Calculated properties

AlNi4 (space group I4/m), (001) slab, 5.3-Å-thick slab; HISS; calculated bandgap 0.00 eV
NbSiSe (space group P4/nmm), 2D sheet, 2-layer-thick film; r2SCAN+D3(BJ); calculated bandgap 0.00 eV
In2IrLa (space group Cmcm), (001) slab, 4.1-Å-thick slab; HSE06; calculated bandgap 0.00 eV
MgRb2Cl2Br2 (space group I4/mmm), (100) slab, 12.5-Å-thick slab; PBEsol; calculated bandgap 3.80 eV
Al2ScAg3O6 (space group C2/m); HSE06; calculated bandgap 2.91 eV
TiCo (space group Immm); vdW-DF2; calculated bandgap 0.00 eV; vs measured: TiCo (Pm-3m): band gap 0 eV (a metal, no gap)
RuNi2Cu2 (space group R-3m); PBEsol+SOC; calculated bandgap 0.00 eV
CaAg2TeSe4 (space group Imma), (110) surface, 14.1 Å film; SG4; calculated bandgap 0.00 eV